Calculated properties

HSE06 run on Ta4Nb2C5 in C2/m, (110) surface, 9.0 Å film finished: electronic DOS in a window of about ±0.2 eV centered on the Fermi energy = 0.374 states/eV per atom
HSE12s run on CaIr₂B₂, thin film exposing the (010) face, t ≈ 9 Å, outermost Ca atoms replaced with Sr finished: electronic DOS in a window of about ±0.2 eV centered on the Fermi energy = 0.329 states/eV per atom
PBEsol run on (112̄0)-oriented Mg₄Pd₃Au surface in R3̄m, 6.7-Å-thick slab finished: electronic DOS in a window of about ±0.2 eV centered on the Fermi energy = 0.410 states/eV per atom
PBEsol run on In2Al2N3P in P3m1 finished: electronic DOS in a window of about ±0.2 eV centered on the Fermi energy = 0.208 states/eV per atom
HSE06 run on PdAg5Sn2 in P3m1, (11-20) surface, 4.6 Å film finished: electronic DOS in a window of about ±0.2 eV centered on the Fermi energy = 0.276 states/eV per atom
vdW-DF2 run on (010)-oriented TaNi₄Ga surface in C2/m, 11.7-Å-thick slab finished: electronic DOS in a window of about ±0.2 eV centered on the Fermi energy = 0.688 states/eV per atom
HISS run on (101̄0)-oriented SrCu₃Si₂ surface in P6₃/mmc, 10.4-Å-thick slab finished: electronic DOS in a window of about ±0.2 eV centered on the Fermi energy = 0.243 states/eV per atom
r2SCAN run on (010)-oriented Mg₆InGa₅ surface in C2/m, 12.9-Å-thick slab (remark: doubtful) finished: electronic DOS in a window of about ±0.2 eV centered on the Fermi energy = 0.355 states/eV per atom
vdW-DF run on (110)-oriented Mg₂ScZn surface in P4mm, 13.3-Å-thick slab finished: electronic DOS in a window of about ±0.2 eV centered on the Fermi energy = 0.806 states/eV per atom
r2SCAN run on Ru2Ir2Co in R3m, (11-20) surface, 9.3 Å film finished: electronic DOS in a window of about ±0.2 eV centered on the Fermi energy = 1.083 states/eV per atom, spin polarization ratio near the Fermi energy = -2.72 %, max. atomic spin moment ms = 2.101 μ_B
HSE06 run on CrN in I4/m finished: electronic DOS in a window of about ±0.2 eV centered on the Fermi energy = 0.460 states/eV per atom
HSE06 run on YPtPdIn, thin film exposing the (110) face, film thickness ~12 Å finished: electronic DOS in a window of about ±0.2 eV centered on the Fermi energy = 0.442 states/eV per atom
WC run on Y₂ScRh₃ in P4/mmm (remark: doubtful) finished: electronic DOS in a window of about ±0.2 eV centered on the Fermi energy = 0.399 states/eV per atom
MS1 run on VPt7 in I4/mmm, (100) surface, 9.7 Å film finished: electronic DOS in a window of about ±0.2 eV centered on the Fermi energy = 1.034 states/eV per atom, spin polarization ratio near the Fermi energy = 6.63 %, max. atomic spin moment ms = 1.524 μ_B
HSE06 run on (010)-oriented NiCu₅Al₄ surface in Cm, 6.1-Å-thick slab (remark: doubtful) finished: electronic DOS in a window of about ±0.2 eV centered on the Fermi energy = 0.396 states/eV per atom
r²SCAN+rVV10 run on (101̄0)-oriented NiAs-type AlP surface in P6₃/mmc, 15.5-Å-thick slab finished: electronic DOS in a window of about ±0.2 eV centered on the Fermi energy = 0.175 states/eV per atom